Calculated properties

Compound & Symmetry & Case & Theory & Remark & Result \\
\hline
fluorinated monoclinic HfO$_2$(-111) at a coverage of 18.3 F nm⁻² & - & recoil ejection of HfF from the surface, HfF (bridging ligands included) given a 22.25 eV kick normal to and out of the surface, 4 Hf-O, 3 Hf-F and 1 F-Hf bonds to the surface, Hf lying 2.72 Å below the top atom, 1.31 nm² lateral cell, 0 K, one MD run, desorbing fragment = kicked atoms with retained ligands, minus any that broke loose & r2SCAN molecular dynamics & may be off, as the trajectory didn't conserve energy well & Δz of the departing fragment at 12.83 fs 0.58 Å; Δz of the departing fragment at 23.25 fs 1.02 Å; Δz of the departing fragment at 36.81 fs 1.54 Å; Δz of the departing fragment at 50.22 fs 2.02 Å; Δz of the departing fragment at 64.62 fs 2.50 Å; Δz of the departing fragment at 79.71 fs 3.02 Å \\
added La atom in a-SiCN:H (H content 39 at.%) & - & +1 charge state, Fermi level at the middle of the gap, averaged over supercells using the most stable site in each & r2SCAN & not checked against measurements; the glass is a bond-switching model & solution energy relative to bulk La -1.07 eV \\
HfZrO4 & P-1 & Mn on Hf's site, an ordered alloy & r2SCAN with HSE06 band edges & not converged with the cell's size; less sure for a partly filled d or f shell; the carriers may be the host's own; a charge may not be stable; the host's gap may be too narrow; this method missed its lab check & ε(+2/+1) − E$_v$ 0.42 eV; E$_c$ − ε(+2/+1) 4.96 eV \\
cubic strontium titanate & - & Mo$_{i}$ defect & r2SCAN & the spin is unsure; a lower state may be missing & local magnetic moment on the Mo atom in charge state +4, within its PAW sphere 1.44 μ_B \\
am-Ga$_2$O$_3$ & - & O atom (bonded to 3 Ga; to 2 Ga without the defect; 2.38 Å from the defect) at interstitial H (charge -1; as H on metal; nearest metals Ga at 1.5 Å, Ga at 2.2 Å, Ga at 2.7 Å, Ga at 2.8 Å and Ga at 2.9 Å) & r2SCAN & such values missed their lab check; a learned potential made the glass; usually not the lowest form at this charge & ¹⁷O quadrupolar coupling constant C_Q 3.52 MHz; η$_Q$ 0.52 \\
a free-standing (0001) film of 10 cation layers cut from wurtzite (P63mc) GaN & - & 2×2 cell, with 3 × (OH⁻ added on the positive face and H⁺ added on the negative face) per 35 Å² cell & one-shot HSE06 on r2SCAN+rVV10 orbitals and geometries & not checked against measurements & surface energy γ (mean of both faces, relative to the crystal and free H2O at 0 K) 0.3 J m-2; relative energy (bulk P63mc wurtzite plus free H$_2$O at 0 K set to zero) 32.3 meV per cation \\
Ge(100)-(2×1), with one F on each dimer atom & - & etch step F2(g) → F (on a further Ge and a further Ge) + F (on the site's neighbour Ge), with the surface's Ge-Ge parted (the first reaction of F2 near the Ge-Ge back bond of (*Ge)2(*GeF)GeF), 1.28 nm² cell & rev-vdW-DF2//r2SCAN+rVV10 & not checked against measurements & ΔE$_{ads}$ prior to reaction (< 0 when bound) -0.19 eV; ΔE (separated reactants → product) -4.68 eV \\
Hf silicate Hf-O scission by HF with H$_3$O⁺ (aqueous, cluster model Hf(OSiH$_3$)$_2$(OH)-OSiH$_3$) & - & explicit solvation by 3 extra waters, 1 molar etchant in preassociated form, bond from metal to entering group formed first & r2SCAN-D4/SMD//B3LYP-D4 & this method missed its lab check; in ωB97M-V/SMD it lies below a neighboring minimum, so is no barrier from that side; includes the metal's uptake of water; the metal may hold too few waters; forms with a further bridge, which can be much lower, were left out & ΔG(separated reactants → TS2) at 25 °C (H transfer) -87.1 kJ mol⁻¹ \\
amorphous phase of In-Ga-Zn-O with 2:1:3 cation stoichiometry & - & Zn atom (bonded to 5 O; 3.26 Å from the defect) at an O vacancy (charge 0; the missing O was bonded to 2 In and 1 Zn; nearest metals Zn at 1.3 Å, In at 2.1 Å, In at 2.2 Å, Ga at 2.9 Å and Ga at 3.0 Å) & LAK on r2SCAN geometries & such values missed their lab check; a learned potential made the glass & zinc-67 quadrupolar coupling C_Q 29.0 MHz \\
amorphous indium zinc oxide with an atomic In:Zn ratio of 1:3 & - & O atom (neighbours Zn at 1.89 Å (which has 3 O), Zn at 2.07 Å (4 O), In at 2.17 Å (6 O), In at 2.26 Å (5 O); 2.56 Å from the defect) at an O vacancy (charge +2; the missing O was bonded to 1 In and 3 Zn; nearest metals Zn at 2.2 Å, Zn at 2.2 Å, In at 2.6 Å, Zn at 2.6 Å and Zn at 3.5 Å) & r2SCAN with a full core hole & such values missed their lab check; a learned potential made the glass & O K-edge XANES onset shift (same atom, with defect minus without) 0.02 eV; O K-edge absorption centroid shift relative to the same atom without the defect 0.22 eV \\
alpha-cristobalite SiO$_2$ (101) surface carrying 4.9 × 10¹⁴ single silanols/cm² & - & band of the umbrella of CH3 bonded to O (3 modes per cell) at the reacting site after the step Hf-O-H* + Ti(OMe)4 → Hf-O-Ti(OMe)3* + MeOH (earlier: HfCl4 binds at O-H and loses Cl as HCl, then H2O replaces the grafted group's Cl with OH, releasing HCl (three times)), cell area 1.6 nm² & r2SCAN+rVV10 & such values missed their lab check in r2SCAN+rVV10; the product may have lower forms & ω$_{harm}$ (intensity-weighted mean) 1464 cm^-1; harmonic frequency with H replaced by D 1102 cm^-1 \\
TaN (tantalum nitride) & P-6m2, hexagonal & Rh$_{Ta}$ defect & PBEsol on r2SCAN geometries & not checked against measurements & heat of solution of rhodium (references: bulk Rh and bulk Ta) 3.63 eV \\
reduced-density amorphous InGaZnO$_4$ (ρ = 5.53 g cm⁻³) & - & Ga atom (bonded to 4 O; to 5 O without the defect; 3.71 Å from the defect) at an O vacancy holding two H (charge 0; as two H on metals; the missing O was bonded to 3 In and 1 Ga; nearest metals Ga at 1.9 Å, In at 2.3 Å, In at 2.4 Å, In at 2.8 Å and Zn at 3.3 Å) & LAK on r2SCAN geometries & such values missed their lab check; a learned potential made the glass; includes a lasting rearrangement of the glass & C_Q(⁷¹Ga) 14.7 MHz \\
Re + Os system (two neutral atoms in free space) & - & lowest-energy state found, separate α and β spatial orbitals & scalar-relativistic r2SCAN & - & number of unpaired electrons (n$_α$ − n$_β$) at r = 1.6 Å 3; number of unpaired electrons (n$_α$ − n$_β$) at r = 1.8 Å 3; number of unpaired electrons (n$_α$ − n$_β$) at r = 2 Å 3 \\
Zn_1 on clean AlN(10-10) & - & - & transition-state theory on PBEsol with r2SCAN+rVV10's prefactor & the same calculation in r2SCAN+rVV10 missed its lab check on barriers & site-to-site jump frequency per path along the second-easiest direction at 25 °C 1.4 s⁻¹; site-to-site jump frequency per path along the second-easiest direction at 100 °C 660 s⁻¹; site-to-site jump frequency per path along the second-easiest direction at 250 °C 710000 s⁻¹; site-to-site jump frequency per path along the second-easiest direction at 400 °C 3.4e+07 s⁻¹ \\
thermally activated ALD of Ir on the (111) face of iridium by dosing bis(ethene)(cyclopentadienyl)iridium, then O$_2$ and finally CH$_3$OH in each cycle & - & doses: 10 Pa for 2 s then 100 Pa for 10 s then 100 Pa for 10 s, with 5 s purges & a mean-field microkinetic model on rev-vdW-DF2 (worse than guessing on published processes) & this model missed its lab check; the model has no sink for the precursor's carbon, so any that stays limits growth; self-limited growth & net Ir atom uptake per ALD cycle at 200 °C 0.16 atoms/nm²; net Ir atom uptake per ALD cycle at 300 °C 0.45 atoms/nm² \\